Simulation summary

Calculations on VPd2Pt2 in P4/n (2 + 2 superlattice) with PET-OMat-S (machine-learned potential) yield a mean atomic volume of 14.9 Å3/atom.
With r2SCAN+rVV10, we obtain for orthorhombic MoTi in Pmmm ((1,1) superlattice) a mean density of states in a window of roughly ±0.4 eV centred on E$_F$ of 1.151 states/eV per atom.
Calculations on orthorhombic V$_2$HfP in Cmcm with r2SCAN meta-GGA yield a formation energy from the elements of -0.87 eV atom⁻¹.
With r2SCAN meta-GGA, we obtain for trigonal Zn$_2$Cu$_2$Ge in P-3m1 a mean atomic volume of 14.4 Å3/atom.